When Rb3Pu(PO4)2 (C2/m) is calculated with r2SCAN shifted to the HSE06 gap, the index of refraction at 589 nm for light polarized 15° from the c-axis is 1.61, the refractive index nb at 589 nm is 1.62 and the refractive index at 589 nm for light polarized at 14° to a is 1.62.